crystal & space group & system & measured & functional & remark & result \\
\hline
MgAl2O4 spinel & Fd-3m & - & shear modulus = 108.5 GPa (spinel, 298 K), Young's modulus = 273 GPa (ceramic) & DFT-r2SCAN & - & shear modulus 107 GPa; Young's modulus (Y) 272 GPa \\
Ba$_{6}$IrAu & P2$_{1}$/m & no spin & - & DFT-r2SCAN & - & mean atomic volume 45.7 Å³ per atom \\
MgCdZn$_{2}$Te$_{4}$ & I-42m & - & - & r2SCAN+rVV10 & - & formation enthalpy -0.64 eV per atom \\
W11Mo5 & Pm & - & - & DFT-r2SCAN & - & crystallographic density D$_{x}$ 16.40 g/cm³; formation energy with respect to competing phases 5 meV/atom; cohesive energy E$_{c}$ 7.24 eV per atom; DOS at the Fermi level 0.43 per eV per atom \\
Zr2TiN & Immm & (103) surface & - & the study of a molecule's splitting in DFT (r2SCAN, on a path from the gas that only a learned potential relaxed) & on (103) & energy barrier for dissociating gaseous H$_{2}$O on the surface (r²SCAN) 0.00 eV \\
Hf$_{6}$CoBi$_{2}$ & P-62m & - & - & r2SCAN+rVV10 & - & B$_{0}$ 126 GPa \\
CuScS2 & P3m1 & - & - & r2SCAN+rVV10 & - & crystallographic density D$_{x}$ 4.00 g/cm³; formation energy with respect to competing phases -30 meV/atom; cohesive energy E$_{c}$ 5.13 eV per atom \\
Mg$_{7}$NiO$_{8}$ (100) surface & P4/mmm & - & - & r2SCAN+U & - & E$_{surf}$ 1.10 J m⁻² \\
BaZnP2O7 & P-1 & - & - & DFT-r2SCAN & - & formation enthalpy -2.62 eV per atom \\
Cu$_{3}$PSe$_{2}$S$_{2}$ & Pmn2$_{1}$ & - & - & r2SCANh & - & net magnetic moment μ 0.00 μB per atom \\
MgZn$_{2}$S$_{3}$ & Cmc2$_{1}$ & ion: Mn2+, site: Zn & - & r2SCAN+U, scaled to measurement & - & r²SCAN+U emission energy E$_{em}$ of Mn²⁺ 2.285 eV \\
TaNb$_{3}$In$_{2}$C$_{2}$ & P3m1 & - & - & r2SCAN+rVV10 & - & crystallographic density D$_{x}$ 9.49 g/cm³; formation energy with respect to competing phases 11 meV/atom; cohesive energy E$_{c}$ 6.70 eV per atom; DOS at the Fermi level 0.41 per eV per atom \\
bct Sn (001) surface & I4/mmm & - & Sn (phase not stated): work function = 4.4 eV (value at 0 K) & DFT-r2SCAN & - & electron work function 4.10 eV \\
AgC$_{3}$ON$_{3}$ (001) surface & Pbca & - & - & DFT-r2SCAN & - & E$_{surf}$ 0.17 J m⁻² \\
BiGa$_{7}$Nb$_{8}$O$_{32}$ & P1 & no spin & - & r2SCANh & - & crystallographic density D$_{x}$ 5.31 g/cm³ \\
Ca$_{2}$Bi$_{2}$O$_{5}$ & P2$_{1}$/m & - & - & HSEsol & - & formation enthalpy -2.02 eV per atom \\